Simulation summary

transition-state theory on RPBE//r²SCAN+rVV10 predicts that the reaction AlCH3(g) + H* → AlH(CH3)* (insertion in a surface bond) at a surface C atom on H-covered 4H-SiC(000-1) (0.98 nm² cell) (remark: not checked against measurements) has a log10 of the rate of crossing the barrier in s⁻¹ (from the gas at 1 Torr, per free site, 1100 °C) of -4.2, a log10 of the rate of crossing the barrier in s⁻¹ (from the gas at 1 Torr, per free site, 1350 °C) of -3.0 and a log10 of the rate of crossing the barrier in s⁻¹ (from the gas at 1 Torr, per free site, 1600 °C) of -2.0.
rev-vdW-DF2 gives the surface reaction CNH* → CN* + H* on the Si-terminated IrSi(011) surface (axes b < a < c) (remark: this method missed its lab check) an activation barrier from the adsorbed reactant of 1.25 eV.
r²SCAN ΔSCF on r²SCAN+rVV10 geometries gives a surface O atom (bonded to 2 H and Al; donating an H bond to Cl, donating an H bond to O; 0.1 Å below the adsorbate-free surface's top heavy atom) beside reacted HfCl4 (split into Cl3Hf (on O) and Cl (with no bond to the surface)) on (3OH + H2O)/AlN(0001) with one adsorbate on each top-layer Al (coverage 1.00 per nm²) (remark: its lab check passed, but had no case like this; the slab has an unscreened polarization field; the surface is metastable, as it has a lower form; the slab's own field lowers the top's lines by roughly 0.55 eV against the substrate's; other products may be lower) a core-level O 1s binding energy (from the vacuum level of the adsorbate-free surface, calibrated to one measured line) of 537.14 eV.
r2SCAN meta-GGA gives an O atom (bonded to 5 Zn; to 1 In and 3 Zn without the defect; 3.52 Å from the defect) at interstitial H (charge +1; as a hydroxyl; nearest metals Zn at 2.4 Å, Zn at 2.4 Å, Zn at 2.4 Å, Zn at 2.5 Å and Zn at 2.5 Å) in amorphous InZnO_x (In/Zn = 1/5) (remark: such values missed their lab check; a learned potential made the glass) a quadrupole coupling C_Q of ¹⁷O of -1.60 MHz and a field-gradient asymmetry η of 0.78.
r²SCAN-D4//ωB97X-D3(BJ) gives the gas-phase dissociative electron attachment e⁻ + Si(CH2Ph)Cl3 → SiCl3⁻ + CH2Ph (remark: not checked against measurements) a thermochemical threshold energy at 0 K of 0.40 eV.
rev-vdW-DF2 with spin-orbit coupling predicts that 4-layer WS2 with AbA BcB CbC AcA stacking (sites lettered from the bottom, anions in capitals) (remark: not checked against measurements) has a mean electrostatic potential at layer 2's atoms minus layer 1's (from the bottom) of -51.8 mV, a mean electrostatic potential at layer 3's atoms minus layer 2's (from the bottom) of 0.0 mV and a mean electrostatic potential at layer 4's atoms minus layer 3's (from the bottom) of 51.8 mV.
HSE06-D3(BJ)//r²SCAN+rVV10 gives the etch step (*O)Si(CH3)3 + HF(g) → (*O)SiF(CH3)2 + CH4(g) (HF replacing CH3) on α-cristobalite SiO2(101) with 2.4 OSiMe3 and 2.4 OH per nm² (1.63 nm² cell) (remark: not checked against measurements; a better way to the gas may need less) a desorption energy of the gaseous product of 0.20 eV.
rev-vdW-DF2 predicts that the band of the Al-Cl stretch of Cl bonded to Al (one mode per cell) at the reacting site after the step HfCl4 → HfCl3* + Cl* on clean Al(111) (1.1 nm² cell) (remark: not checked against measurements; the product may have lower forms) has an infrared intensity (per cell, field normal to the surface) of 13 km/mol.
PBEsol ΔSCF on r²SCAN+rVV10 geometries gives a C atom (in C3H5O2; bonded to 3 H and C) of reacted EtCOOH (split into C3H5O2 (on Ta) and H (on Ta)) on bare, distorted (100) surface of cubic TaN (coverage 0.65 per nm²) (remark: its lab check passed, but had no case like this; the thin slab distorts; the surface is metastable, as it has a lower form; the slab is probably too thin, so it may be 0.4 eV off; other products may be lower; the hole is probably overscreened in this small cell; a charge-transfer final state, so the main line may lie higher) a core-level C 1s binding energy (from the Fermi level, calibrated to one measured line) of 286.18 eV.
r²SCAN+rVV10 predicts that a free-standing HfO2 slab (parent phase: polar orthorhombic Pca21, orientation: (101), cation layers: 8) (polar axis c, 1×2 cell, with 3 × (OH⁻ added on the positive face and H⁺ added on the negative face) per 73 Å² cell) (remark: not checked against measurements; sensitive to the arrangement of H) has a vacuum level at the polarization's positive face minus that at its negative face of 0.83 eV and a change in ionisation energy from the bare film (from the bulk band edge, mean of both faces) of -0.57 eV.
r²SCAN+rVV10 gives the reaction Ru(dmpd)2 → C14H21Ru* + H* (by C-H scission; Ru(dmpd)2 = bis(2,4-dimethylpentadienyl)ruthenium) on clean Mo(110) (1.12 nm² cell) (remark: this method missed its lab check on barriers) a transition-state energy (relative to the separated reactants) of -4.48 eV.
r²SCAN+rVV10//rev-vdW-DF2 predicts that a layer of adsorbed NH on silicon-terminated NiSi2 (111) (1.15 nm² cell) (remark: not checked against measurements; the surface itself rearranges) has a mean formation energy per adsorbate (12.2 per nm², against NH3(g) and H2(g)) of 0.15 eV.
harmonic transition-state theory on r²SCAN+rVV10//rev-vdW-DF2 predicts that TiI3* → TiI2* + I* on Si-terminated TiSi(210) (b < c < a) (remark: the same calculation in rev-vdW-DF2 missed its lab check on barriers) has a log10 of the forward rate constant in s⁻¹ (200 °C) of 6.4, a log10 of the forward rate constant in s⁻¹ (300 °C) of 7.4, a log10 of the forward rate constant in s⁻¹ (400 °C) of 8.2 and a log10 of the backward rate constant in s⁻¹ (300 °C, per site at unit coverages) of 12.8.
DFT (PBEsol) gives wurtzite GaN with Y on 16.7% of the cation sites ((0001) film at +3% biaxial strain, one quasi-random Ga40Y8N48 cell) (remark: the same calculation in r2SCAN+rVV10 missed its lab check) an optical permittivity perpendicular to c of 6.53 and an optical permittivity along c of 6.54.
HSE06 ΔSCF on r²SCAN+rVV10 geometries predicts that a Si atom (bonded to 3 Cl and Si) of intact adsorbed Si2Cl6 on pristine p(2×2)-reconstructed Si(100) with buckled dimers (coverage 0.85 per nm²) (remark: not checked against measurements; at best metastable, as a reacted form is lower; less sure, as electrons probably drifted into a level that the hole pulls down) has a core-level Si 2p3/2 binding-energy shift (relative to Si bonded to 3 Cl and Si in gaseous Si2Cl6) of -2.06 eV.
transition-state theory on rev-vdW-DF2//r²SCAN+rVV10 gives MoO2Cl2 adsorbed on a full inhibitor layer of butylphosphonic acid (bound by BuPO3H2 + OH* → PC4H10O3* + H2O; 5.4 per nm²) on a-Al2O3 slab with 7.2 surface OH per nm² (1.11 nm² cell, gas at 10 Pa) (remark: not checked against measurements; one patch of a glass that a learned potential made; the reference layer relaxed to a lower form; the slab has a lower form; with estimated vibrations) a log10 of the equilibrium fractional coverage by the intact molecule, ignoring reactions (400 °C) of -11.0.
ωB97X-D3(BJ) gives gaseous FeH2(CO)2 (name: dicarbonyldihydridoiron) a Fe-H distance (center to ligand) of 1.583 Å, a Fe-C distance (center to ligand) of 1.837 Å, a C-Fe-C angle of 180 degrees, a C-Fe-H angle of 90 degrees and a H-Fe-H angle of 180 degrees.
r2SCAN meta-GGA predicts that a F–H defect pair (F_O–H_i) in cubic MgO (magnesium oxide) (space group Fm-3m) (charge 0) (remark: such values missed their lab check, which had only other elements; the frozen core may make Mg's shifts 10 to 20% too large) has an initial-state Mg 2p binding-energy shift from the perfect crystal (mean over 3 atoms 2.1 Å from the defect's centre) of 0.01 eV, an initial-state Mg 2p binding-energy shift from the perfect crystal (mean over 3 atoms 2.4 Å from the defect's centre) of 0.10 eV, an initial-state Mg 2p binding-energy shift from the perfect crystal (one atom 3.5 Å from the defect's centre) of 0.07 eV, an initial-state Mg 2p binding-energy shift from the perfect crystal (one atom 3.8 Å from the defect's centre) of 0.02 eV and an initial-state Mg 2p binding-energy shift from the perfect crystal (mean over 2 atoms 4.6 Å from the defect's centre) of -0.13 eV.
HISS gives oxygen vacancy with 2 incorporated hydrogen atoms near the interface of amorphous Al2O3 on amorphous InGa3Zn2O8 (1.2 Å into the amorphous Al2O3 from interface 1) (remark: one site in one model; shallow levels aren't counted; the passivant doesn't stay bonded at the defect; includes a wider rearrangement of the stack; its depth differs with its charge) a stable charge with the Fermi level at the VBM of amorphous InGa3Zn2O8 of 4 e and a stable charge with the Fermi level at the CBM of amorphous InGa3Zn2O8 of 2 e.
scalar-relativistic PBE0 predicts that the calcium–zinc neutral-atom pair in isolation (lowest electronic state found, relative to the separate atoms) (remark: not checked against measurements) has an interaction energy (1.8 Å apart) of 6.029 eV, an interaction energy (2 Å apart) of 3.550 eV, an interaction energy (2.2 Å apart) of 2.144 eV, an interaction energy (2.4 Å apart) of 1.356 eV, an interaction energy (2.6 Å apart) of 0.691 eV and an interaction energy (2.8 Å apart) of 0.303 eV.
ωB97X-D3(BJ) predicts that gaseous MoCp(NO)⁺ (doublet, cation of: (cyclopentadienyl)(nitrosyl)molybdenum) has a shortest Mo-C distance (center to ligand) of 2.233 Å, a longest Mo-C distance (center to ligand) of 2.338 Å, a Mo-N distance of 1.815 Å and a Cp-Mo-N angle of 122 degrees.
r²SCAN+rVV10 predicts that scandium-doped HfO2 in the polar Pca2_1 phase, Sc on 18.8% of cation sites with compensating V_O on 4.69% of O sites (stress-free, one quasi-random Hf26Sc6O61 cell, uniform polarization reversal with the polar and spacer layers swapping roles) (remark: the polar phase is strongly distorted; a more distorted form of the stress-free polar phase is lower) has a volume per cation site (at the transition state) of 33.06 Å³ and a calculated band gap (at the transition state) of 4.39 eV.
detailed balance with unit sticking on rev-vdW-DF2 gives Al(CH3)2Cp adsorbed on Al/Ir-terminated IrAl(110) (remark: this method missed its lab check on binding energies) a log10 of the desorption rate constant in s⁻¹ (200 °C) of -11.1, a log10 of the desorption rate constant in s⁻¹ (300 °C) of -5.5 and a log10 of the desorption rate constant in s⁻¹ (400 °C) of -1.6.
HSE06 hybrid DFT predicts that O vacancy with added N near the amorphous Al2O3/amorphous InGaZn4O7 interface (1.0 Å into the amorphous InGaZn4O7 from interface 1) (remark: one site in one model) has a net spin moment (charge state +2) of 1 μB, a length of the N atom's shortest bond, to O (charge state +2) of 1.308 Å, an intrinsic atomic orbital (IAO) charge of the N atom (charge state +2) of -0.43 e and a largest Hirshfeld spin of one atom, on N (charge state +2) of 0.60 μB.
PBE0-D3(BJ)//ωB97X-D3(BJ) predicts that the gas-phase dissociative electron attachment e⁻ + Ir(allyl) → Ir⁻ + allyl (remark: not checked against measurements; includes a large, rough spin-orbit shift) has a thermochemical threshold energy at 0 K of 1.59 eV.
DFT (PBEsol) predicts that Mg and Nb co-doped wurtzite GaN (25% and 12.5% of cation sites, respectively) (stress-free, one quasi-random Ga30Mg12Nb6N48 cell) (remark: not checked against measurements) has a static permittivity perpendicular to c (at fixed strain) of 11.56 and a static permittivity along c (at fixed strain) of 13.76.
PBE0-D3(BJ)//ωB97X-D3(BJ) predicts that the post-reaction complex of the ligand exchange TaF5 + SiH2I2 → TaF4I + SiH2FI in the gas phase (singlet) (remark: not checked against measurements) has an enthalpy at 298 K relative to the separated reactants of -27.5 kJ/mol.
PBE0-D3(BJ)/SMD//B3LYP-D4 with 12 explicit outer waters gives the complexation reaction [MoO2(OH)2(H2O)] + C3H6O3 ⇌ [MoO2(C3H5O3)(OH)(H2O)] + H2O in aqueous medium (ligand, in any protonation state: L-lactate) (remark: not checked against measurements, and ωB97M-V/SMD's mean absolute error on binding constants is 1.8 log units) a log10 of the equilibrium constant at 25 °C of 4.9.
rev-vdW-DF2 predicts that hexagonal C (space group P63/mmc) (graphitic structure, in tension along [10-10], other stresses relaxed) has a true tensile stress (at 15% tensile strain) of 97.4 GPa, a true tensile stress (at 17.5% tensile strain) of 101.0 GPa, a true tensile stress (at 18.5% tensile strain) of 101.5 GPa, a true tensile stress (at 20% tensile strain) of 101.8 GPa, a true tensile stress (at 22.5% tensile strain) of 100.5 GPa and a true tensile stress (at 25% tensile strain) of 93.0 GPa.
HSE06 hybrid DFT gives Sb substituting for Cd (SbCd) in wurtzite CdS (remark: a charge may not be stable) a transition level above valence band (+3/+2) of 0.28 eV, a transition level below conduction band (+3/+2) of 1.94 eV, a transition level above valence band (+2/+1) of 0.45 eV and a transition level below conduction band (+2/+1) of 1.78 eV.
r²SCAN+rVV10 predicts that pseudomorphic Ag on clean ZrN(100) (3 monolayers) has a work function of 4.14 eV, a shortest distance from the first layer to substrate N of 2.35 Å, a Bader charge per atom of the first layer of -0.16 e, a magnitude of the top layer's Hirshfeld spin moment per atom of 0.00 μB and a top layer's d-band centre relative to the Fermi level of -4.18 eV.
BEEF-vdW on rescaled rev-vdW-DF2 geometries gives In substituting for one Cu atom at a depth of 2.1 Å in Cu(111) (remark: the same calculation in rev-vdW-DF2 missed its lab check on pure metals) a substitution energy (In taken from gaseous InH3 minus 3/2 H2, Cu returned to solid Cu) of -1.55 eV and a segregation energy (from the like site 4.1 Å deep, negative if this site is favored) of 0.05 eV.